Simulation summary

rev-vdW-DF2 gives solid Cu4Ni2(dmae)4(acac)2(OH)2Cl4 (molecular crystal, space group P21/c, 2 formula units per primitive cell) (remark: the crystal's electronic state is unsure) a d_avg(Cu–Cl) of 2.251 Å, a d_avg(Ni–O) of 2.038 Å, a d_avg(Cu–N) of 2.039 Å, a d_avg(Cu–O) of 2.071 Å, a mean d(Cu···Cu), bridged of 2.912 Å and a shortest intermolecular chlorine–hydrogen contact distance of 2.64 Å.